Calculated properties

At the HSE06-D3(BJ)//r2SCAN+rVV10 level, the reaction [C4H12NSi]* + Ru(acac)2(CO)2 → [C4H12NSi]Ru(acac)2(CO)* + CO (Ru(acac)2(CO)2 = bis(acetylacetonato)dicarbonylruthenium) at a full inhibitor layer of bis(dimethylamino)dimethylsilane (bound by SiMe2(NMe2)2 + H* → SiC4H12N* + C2H7N; 0.7 per nm²) on methyl-functionalized amorphous SiO₂ (model of SiOCH) with 2.8 Si-CH₃/nm² and 1.4 OH/nm² (in-plane cell area 1.45 nm²) (remark: not checked against measurements; one patch of a glass that a learned potential made; the slab may have a lower form) shows an E_TS relative to the separated reactants of 1.45 eV, an E_a from the adsorbed state of 2.35 eV, a reaction energy from the separated reactants to the adsorbed products of 0.21 eV and an overall reaction energy, separated reactants to separated products of 0.36 eV.
According to rev-vdW-DF2//r2SCAN+rVV10, the reaction Hf(NMe2)4 → C8H23HfN4* + H* (by C-H scission; Hf(NMe2)4 = tetrakis(dimethylamido)hafnium) at a full inhibitor layer of butanethiol (bound by BuSH → C4H9S* + ½ H2; 5.9 per nm²) on bare Mo(110) (1.54 nm² cell) (remark: not checked against measurements; from a constrained structure, not a true saddle; the inhibitors move aside, over an unknown barrier) has an E_TS relative to the separated reactants of 5.88 eV, an E_a from the adsorbed state of 6.42 eV and a change in transition-state energy on inhibition, inhibited minus uninhibited, most favourable site on each surface of 8.70 eV.
At the optB88-vdW//r2SCAN+rVV10 level, the reaction [C5H7O2]* + WCl5 → Cl* + [C5H7O2]WCl4 at a full inhibitor layer of acetylacetone (enol) (bound by Hacac + NH2* → C5H7O2* + NH3; 3.4 per nm²) on amorphous Si3N4 with 4.3 NH2 and 4.3 NH per nm² (1.16 nm² cell) (remark: not checked against measurements; a higher saddle may lie on the way; from a constrained structure, not a true saddle; its edge-sharing tetrahedra may be unusually reactive; one patch of a glass that a learned potential made; the slab has a lower form) shows an E_TS relative to the separated reactants of 2.34 eV and an E_a from the adsorbed state of 4.09 eV.
According to optB88-vdW//r2SCAN+rVV10, the reaction Ru(tmm)(CO)3 → C7H5O3Ru* + H* (by C-H scission; Ru(tmm)(CO)3 = tricarbonyl(trimethylenemethane)ruthenium) at a full inhibitor layer of methanethiol (bound by MeSH → CH3S* + ½ H2; 6.3 per nm²) on pristine Ru(0001) (in-plane cell area 1.57 nm²) (remark: not checked against measurements; an unconfirmed saddle; the inhibitors move aside, over an unknown barrier) has an E_TS relative to the separated reactants of 1.94 eV, an E_a from the adsorbed state of 2.35 eV and a change in transition-state energy on inhibition, inhibited minus uninhibited, most favourable site on each surface of 4.67 eV.
According to rev-vdW-DF2//r2SCAN+rVV10, the reaction Mo(C6H6)2 → Mo(C6H6)* + C6H6 on a-Al₂O₃ with a surface OH coverage of 7.2 per nm² (in-plane cell area 1.11 nm²) (remark: r2SCAN+rVV10 missed its lab check on barriers; a higher saddle may lie on the way; a lower path may exist; a structure isn't fully relaxed; one patch of a glass that a learned potential made; the slab has a lower form) has an E_TS relative to the separated reactants of 1.07 eV.
According to optB88-vdW//r2SCAN+rVV10, the reaction [C2H3O2]* + Mo(MeCp)(CO)2(NO) → [C2H3O2]Mo(MeCp)(CO)(NO)* + CO (Mo(MeCp)(CO)2(NO) = dicarbonyl(methylcyclopentadienyl)(nitrosyl)molybdenum) at a full inhibitor layer of acetic acid (bound by AcOH → C2H3O2* + ½ H2; 5.6 per nm²) on bare TiN(100) (1.78 nm² cell) (remark: not checked against measurements; a higher saddle may lie on the way; an unconfirmed saddle; other bonds change too) has an E_TS relative to the separated reactants of 1.64 eV and an E_a from the adsorbed state of 2.25 eV.
At the optB88-vdW//r2SCAN+rVV10 level, the reaction [C2H5S]* + HfCp(NMe2)3 → NMe2* + [C2H5S]Hf(C5H5)(NMe2)2 (HfCp(NMe2)3 = (cyclopentadienyl)tris(dimethylamido)hafnium) at a full inhibitor layer of ethanethiol (bound by EtSH → C2H5S* + ½ H2; 6.1 per nm²), less one molecule per cell, on pristine W(110) (in-plane cell area 1.48 nm²) (remark: not checked against measurements; from a constrained structure, not a true saddle) shows an E_TS relative to the separated reactants of 1.54 eV and an E_a from the adsorbed state of 2.12 eV.
According to ωB97M-V//r2SCAN+rVV10, the reaction ZrCp(NMe2)3 → Zr(C5H5)(NMe2)2* + NMe2* (ZrCp(NMe2)3 = (cyclopentadienyl)tris(dimethylamido)zirconium) on a-HfO₂ with a surface OH coverage of 6.7 per nm² (in-plane cell area 1.19 nm²) (remark: r2SCAN+rVV10 missed its lab check on barriers; a lower path may exist; one patch of a glass that a learned potential made; the saddle may be that of another motion) has an E_TS relative to the separated reactants of -0.30 eV.
At the r2SCAN+rVV10 level, the reaction N-H* + Mo(C6H6)2 → N-Mo(C6H6)(C6H6·H)* on NH₂/NH₃-terminated AlN(0001), with NH₂ on 3/4 and NH₃ on 1/4 of the topmost Al atoms (in-plane cell area 1.00 nm²) (remark: this method missed its lab check on barriers; a lower path may exist; a structure isn't fully relaxed; the polar slab has an unscreened field) shows an E_TS relative to the separated reactants of 2.92 eV.
According to PBE0-D3(BJ) on r2SCAN+rVV10 geometries, the reaction Si-C + HF → Si-F + H-C of one molecule with one Si-C bond in a-SiCN:H with 39 at.% H (modeled as Si₃₆N₂₂C₂₈H₅₄) (at a single typical bond 1.85 Å long, where the attacked Si has 1 Si–H, 1 Si–N and 2 Si–C bonds and the leaving C has 1 C–H and 3 C–Si bonds, the reacting one at 106°, 110° and 116° to the others) (remark: barely checked against measurements; the glass is a bond-switching model; probably about 0.2 eV too low, to judge by coupled cluster on molecules) has a saddle-point energy (isolated molecule + pristine glass taken as zero) of 1.87 eV and a barrier to reaction from the molecule's energetically most favourable state beside the bond of 2.50 eV.
At the rev-vdW-DF2 on r2SCAN+rVV10 geometries level, the reaction Si-N + HF → Si-F + H-N of one molecule with one Si-N bond in a-Si₂N₂O (attack on Si bonded to 3 O and 1 N, at one 1.73 Å bond chosen for a low-energy TS, the leaving N linking 3 Si with angles of 116° and 123° to that bond) (remark: barely checked against measurements; a learned potential made the glass; other bonds change too; probably about 0.2 eV too low, to judge by coupled cluster on molecules; the highest of 2 saddles; the attacked bond doesn't fully break) shows a saddle-point energy (isolated molecule + pristine glass taken as zero) of 0.10 eV and a barrier to reaction from the molecule's energetically most favourable state beside the bond of 0.28 eV.
According to rev-vdW-DF2//r2SCAN+rVV10, the reaction O-H* + HfCl4 → O-HfCl3* + HCl at a full inhibitor layer of butanethiol (bound by BuSH + OH* → C4H9S* + H2O; 3.1 per nm²), less one molecule per cell, on a-Ta₂O₅ with a surface OH coverage of 4.7 per nm² (in-plane cell area 1.27 nm²) (remark: not checked against measurements; an unconfirmed saddle; one patch of a glass that a learned potential made; the slab has a lower form) has an E_TS relative to the separated reactants of -0.85 eV, an E_a from the adsorbed state of 0.72 eV and a change in transition-state energy on inhibition, inhibited minus uninhibited, most favourable site on each surface of 0.29 eV.
According to optB88-vdW//r2SCAN+rVV10, the reaction Ru(chd)(CO)3 → Ru(chd)(CO)2* + CO* (Ru(chd)(CO)3 = tricarbonyl(1,3-cyclohexadiene)ruthenium) on pristine Cu(111) (in-plane cell area 0.88 nm²) (remark: r2SCAN+rVV10 missed its lab check on barriers) has an E_TS relative to the separated reactants of -0.49 eV.
At the RPBE//r2SCAN+rVV10 level, the reaction Ru(EtCp)(NC4H4) → Ru(EtCp)* + NC4H4* (Ru(EtCp)(NC4H4) = (ethylcyclopentadienyl)(pyrrolyl)ruthenium) on pristine Co(0001) (in-plane cell area 0.84 nm²) (remark: r2SCAN+rVV10 missed its lab check on barriers; from a constrained structure, not a true saddle) shows an E_TS relative to the separated reactants of 0.48 eV.